rev-vdW-DF2 predicts that NbW3Se6Te2 (space group P-6m2, hexagonal) (uniaxially strained by -0.8% along [1-100]) has a density of states within about 0.4 eV of the Fermi level of 0.260 states/eV per atom, an energy relative to the unstrained cell of 0.449 meV/atom and a uniaxial stress, positive in tension of -0.882 GPa.
WC predicts that Ta8Nb3 (space group C2/m, monoclinic) (under an applied pressure of 1.5 GPa) has a density of states within about 0.4 eV of the Fermi level of 1.355 states/eV per atom.
r²SCAN predicts that MnNi2In3 (space group P4/mmm) (at 6 GPa) has a density of states within about 0.4 eV of the Fermi level of 0.454 states/eV per atom and a largest spin moment on one atom of 3.661 μB.
HSE gives CaNi2Pd2In6 (space group Amm2) a density of states within about 0.4 eV of the Fermi level of 0.336 states/eV per atom.
r2SCAN+rVV10 gives Sb2As2Te3 (space group Pm, monoclinic) (under an applied pressure of 6 GPa) (remark: doubtful: the k-mesh, or the interpolation on it, may be too coarse) a density of states within about 0.4 eV of the Fermi level of 0.194 states/eV per atom.
HISS gives Y3ScGa2Se6 (space group Cm, monoclinic) ((100)-plane biaxial strain: +0.8%) a density of states within about 0.4 eV of the Fermi level of 0.388 states/eV per atom, an energy relative to the unstrained cell of 1.080 meV/atom and a mean in-plane stress, positive in tension of 0.878 GPa.
rMS-RPBEl predicts that Y3Pd2Al7 (space group R-3m, rhombohedral) (uniaxially strained by +1% along [0001]) has a density of states within about 0.4 eV of the Fermi level of 0.467 states/eV per atom, an energy relative to the unstrained cell of 0.825 meV/atom and a uniaxial stress, positive in tension of 1.562 GPa.
LDA gives PbZr5C3Ge3 (space group P3m1, trigonal) a density of states within about 0.4 eV of the Fermi level of 0.571 states/eV per atom.